According to PBEsol, CdYAsSe (R3m, rhombohedral) has an elastic constant C13 of 40.94 GPa, an elastic constant C33 of 77.03 GPa, an elastic constant C44 of 4.67 GPa, a Poisson's ratio (Hill average) of 0.423, a longitudinal speed of sound in a polycrystal of 3.492 km/s and a transverse speed of sound in a polycrystal of 1.275 km/s.